Simulation summary

formula	space group	case	theory	remark	result
monoclinic ordered Sn0.125Ge0.125Si0.75	Pm	+0.75% uniaxial strain along [010]	DFT (PBEsol)	-	energy relative to the unstrained cell 0.518 meV/atom; uniaxial stress, positive in tension 1.016 GPa
rhombohedral ordered CdSe0.5Te0.5	R3m	-2.4% biaxial strain in the (0001) plane	DFT (PBE)	-	energy relative to the unstrained cell 8.532 meV/atom; mean in-plane stress, positive in tension -1.766 GPa
orthorhombic AgCu5Sb2	Amm2	+1% biaxial strain in the (001) plane	PET-OMat-S (machine-learned potential)	-	energy relative to the unstrained cell 0.527 meV/atom; mean in-plane stress, positive in tension 0.590 GPa
monoclinic ordered SnS1.5Se0.5	Cm	-1.5% biaxial strain in the (100) plane	r2SCAN+D3(BJ)	-	energy relative to the unstrained cell 5.359 meV/atom; mean in-plane stress, positive in tension -2.456 GPa
germanium monosulfide (GeS)	-	sheet, -1% biaxial strain in its plane	DFT (PBE)	-	energy relative to the unstrained cell 1.713 meV/atom; mean in-plane stress, positive in tension -0.522 N/m
WMo3S5Se3	Cm	+0.8% biaxial strain in the (100) plane	MACE-MPA-0+D3(BJ) (machine-learned potential)	-	energy relative to the unstrained cell 2.081 meV/atom; mean in-plane stress, positive in tension 2.175 GPa
rutile SnO2	P42/mnm	+2% biaxial strain in the (001) plane	DFT (PBE)	-	energy relative to the unstrained cell 7.283 meV/atom; mean in-plane stress, positive in tension 4.831 GPa
orthorhombic lead(II) oxide (PbO)	Pmn21	+0.8% biaxial strain in the (010) plane	rev-vdW-DF2	-	energy relative to the unstrained cell 0.355 meV/atom; mean in-plane stress, positive in tension 0.556 GPa
trigonal Cd2Zn2S3Se	P3m1	+3% biaxial strain in the (0001) plane	Stillinger-Weber (force field)	-	energy relative to the unstrained cell 18.29 meV/atom; mean in-plane stress, positive in tension 4.126 GPa
tetragonal FeGa2Te4	P-42m	+3% biaxial strain in the (001) plane, other dimensions held	SevenNet-0 (machine-learned potential)	not the ground state	energy relative to the unstrained cell 10.35 meV/atom; mean in-plane stress, positive in tension 1.639 GPa
monoclinic Sb2AsPO10	C2	+1.5% uniaxial strain along [001], other dimensions held	DFT (PBE)	-	energy relative to the unstrained cell 1.847 meV/atom; uniaxial stress, positive in tension 3.307 GPa
zinc-blende GaP	F-43m	+1.2% biaxial strain in the (001) plane	GFN1-xTB (tight binding)	-	energy relative to the unstrained cell 2.104 meV/atom; mean in-plane stress, positive in tension 1.227 GPa
trigonal ordered Hg0.5Zn0.5S	P3m1	+2.25% shear strain between [1-100] and [11-20]	SevenNet-0 (machine-learned potential)	-	energy relative to the unstrained cell 0.628 meV/atom; shear stress 0.380 GPa
orthorhombic HfZrW2P4	Pmm2	-2.25% biaxial strain in the (010) plane	DFT (PBE)	-	energy relative to the unstrained cell 16.17 meV/atom; mean in-plane stress, positive in tension -7.153 GPa
monoclinic HfZrNb2O8	Pm	-1.5% uniaxial strain along [001]	MACE-MPA-0 (machine-learned potential)	-	energy relative to the unstrained cell 0.738 meV/atom; uniaxial stress, positive in tension -1.373 GPa
orthorhombic Ti2N2O	Cmc21	+1.5% biaxial strain in the (010) plane, other dimensions held	SevenNet-l3i5 (machine-learned potential)	-	energy relative to the unstrained cell 6.226 meV/atom; mean in-plane stress, positive in tension 3.913 GPa
rhombohedral ordered Ta0.5Nb0.5C	R-3m	+2.4% biaxial strain in the (0001) plane	PET-OMAD-S (machine-learned potential)	-	energy relative to the unstrained cell 15.84 meV/atom; mean in-plane stress, positive in tension 9.661 GPa
WMoS4	P-6m2	+2% biaxial strain in the (0001) plane	rev-vdW-DF2	-	energy relative to the unstrained cell 12.60 meV/atom; mean in-plane stress, positive in tension 5.372 GPa
Sn2Ge3SiN8	Pm	-1% biaxial strain in the (001) plane	PET-MAD-S 1.6 (machine-learned potential)	-	energy relative to the unstrained cell 2.508 meV/atom; mean in-plane stress, positive in tension -2.998 GPa
rhombohedral AuAg2PdIn	R3m	-3.6% biaxial strain in the (0001) plane, other dimensions held	MACE-MPA-0 (machine-learned potential)	-	energy relative to the unstrained cell 29.85 meV/atom; mean in-plane stress, positive in tension -8.114 GPa
gallium nitride (GaN)	-	+1% biaxial strain in the (0001) plane	RPBE+D3	-	energy relative to the unstrained cell 2.642 meV/atom; mean in-plane stress, positive in tension 3.805 GPa
cubic Mg4SnSiO8	F-43m	-1.5% biaxial strain in the (001) plane	DFT (PBE)	-	energy relative to the unstrained cell 3.836 meV/atom; mean in-plane stress, positive in tension -3.719 GPa
trigonal ordered CdS0.875Se0.125	P3m1	+3% uniaxial strain along [1-100]	PBEsol+D3(BJ)	-	energy relative to the unstrained cell 3.270 meV/atom; uniaxial stress, positive in tension 1.427 GPa
orthorhombic ordered GaAs0.5Sb0.5	Pmm2	+1.2% biaxial strain in the (100) plane	DFT (PBE)	-	energy relative to the unstrained cell 2.622 meV/atom; mean in-plane stress, positive in tension 1.362 GPa